Computed values

Task: estimate the SevenNet-l3i5 (machine-learned potential) result for KTlCl2 (R3m).
Answer: atomic volume 33.7 Å³ per atom

Task: estimate the HSE06 result for a Sn-for-Hf substitution in ScHfN2 (P4/mmm) (1 in every 8 substituted).
Answer: mean density of states in a window of roughly ±0.4 eV centred on E_F 0.204 states/eV per atom

Task: estimate the SevenNet-0 (machine-learned potential) result for MgHfTiO5 (Cmc21).
Answer: VRH shear modulus G 60.33 GPa, Hill Young's modulus E_H 159.3 GPa, maximum zone-centre phonon frequency ω_max of the modelled cell 713.0 1/cm, energy relative to the composition-weighted average of MgTi2O5 and MgHf2O5 in their Cmcm forms 12.68 meV atom⁻¹, VRH Poisson's ratio 0.320 and speed of sound (longitudinal, polycrystalline) 6.471 km s⁻¹

Q: What does LDA give for the (11-20) facet of Ti2InN (R-3m) (6.1 Å slab)?
A: The work function is 3.39 eV.

Q: What does r2SCAN+SOC give for a S-for-Se substitution in Ba4BiSe2 (I41/amd) (1 in every 8 substituted) (remark: doubtful: it includes the strain energy of another functional's geometry)?
A: The substitution energy E_sub is -0.08 eV.

Q: What does rMS-RPBEl give for a Br-for-S substitution (5-fold site) in Sc3S4 (P-1) (1 in every 16 substituted) (remark: doubtful: it includes the strain energy of another functional's geometry)?
A: The substitution energy E_sub is 1.59 eV.

Q: What does optPBE-vdW give for Nb substituting for Cr in CrFeAs (P-62m) (1 in 9) (remark: not the ground state)?
A: The mean density of states in a window of roughly ±0.4 eV centred on E_F is 1.000 states/eV per atom, the electron spin polarization in an energy window around E_F is 18.77 %, the total spin moment m_s of the cell is 14.13 μB and the highest spin moment of any atom is 2.040 μB.

Task: estimate the MEAM (force field) result for VCo5 (Cmmm) (remark: without LO-TO splitting).
Answer: top zone-centre optical mode 235 1/cm